crystal; symmetry; case; functional; remark; result
HfZrNiSi3; #6; -; MACE-MPA-0 (machine-learned potential); -; volume 16.2 Å³/atom
YGa3Al2; P-3m1; (10-10) surface, 11.7 Å film; r²SCAN; -; density of states within about 0.2 eV of the Fermi level 0.365 states/eV per atom
BaCaSnAsP; #36; -; r²SCAN; -; "hole mass (harmonic mean over directions) 0.332 m_e; energy of mixing from BaCaSnAs2 and BaCaSnP2 in the Cmc21 structure 12.20 meV/atom"
Mg5Zn(110); #123; 8.9 Å thin film; HSE06; doubtful: it includes the strain energy of another functional's geometry; surface energy 0.71 J/m2
MgHfIr2(110); #225; 6.7 Å thin film; PBEsol; -; surface energy 2.24 J/m2
Sr2Mg5Si3; #99; Si(Mg)^0 defect (8-fold site), 30-atom simulation cell, with respect to the elemental phases; MACE-MPA-0 (machine-learned potential); -; formation energy 0.34 eV
BeP2(001); #92; 12.7 Å thin film; PBEsol; -; electron affinity 4.18 eV
Sc3RuAg2; -; (110) film, about 9 Å thick (on the ordered crystal's own axes); LDA; -; work function 3.48 eV
InBiO4; #65; N(O) defect (next to 2 Bi and 1 In), 1/16 substitution; LDA+SOC; -; "net spin moment of the cell 1 μB; largest spin moment on one atom 0.611 μB; largest orbital moment on one atom, in size 0.005 μB"
Ca2IrO4; #65; -; vdW-DF-cx; -; density of states within about 0.4 eV of the Fermi level 0.429 states/eV per atom
RhCu4; I4/m; neutral Rh vacancy, 30-atom cell; BEEF-vdW; -; density of states within about 0.4 eV of the Fermi level 0.516 states/eV per atom
NaPbIrH6(110); #216; 10.4 Å thin film; HISS; -; electron affinity 2.41 eV
MgRu2Ge2; #139; Os(Ru) defect, 1/10 substitution; MACE-MPA-0 (machine-learned potential); -; substitution energy 0.73 eV
Ca2Pd2Si; #43; -; PBEsol; -; density of states within about 0.4 eV of the Fermi level 0.415 states/eV per atom
La2Ir4CuGa3; #115; V(Ir)^0 defect (site 2 of 3), supercell size: 30 atoms; PBEsol; -; density of states within about 0.4 eV of the Fermi level 0.497 states/eV per atom
CaRhSiN; P4/nmm; (100) surface, 3.9 Å film; rVV10; doubtful: it includes the strain energy of another functional's geometry; surface energy 1.38 J/m2
Ga3Al2PAs4(010); #8; 8.0 Å thin film; TM; -; ionization potential 5.28 eV
Pd2PTe3; #164; -; HSE12; -; density of states within about 0.4 eV of the Fermi level 0.303 states/eV per atom
NiCo2Se4; #141; Sb(Se) defect, 1/16 substitution; r²SCAN; -; "lattice constant a 6.973 Å; lattice constant c 9.858 Å; mean distance from the doped site to its 4 nearest neighbours 2.505 Å; change in volume per atom 1.077 %"
Sc3InO2; #59; In(Sc)^0 defect (12-fold site), 24-atom simulation cell, with respect to the elemental phases; r²SCAN; -; formation energy 2.64 eV
MgCd4Se5(100); #82; 4.8 Å thin film; BEEF-vdW; -; calculated band gap 1.58 eV
Al4B3As7; Imm2; Sn substituting for B (site 2 of 2), 1 in 6; PBEsol; -; "calculated widest gap near the Fermi level 0.565 eV; calculated gap between filled and empty levels 0.000 eV"
rhombohedral BiAlO3; #161; Ca(Bi) defect, 1/8 substitution; PBEsol; -; substitution energy -2.84 eV
Ca2VO4; -; (010) slab, thickness t ≈ 14 Å (ordered-cell indices); PBEsol; -; electron affinity 2.01 eV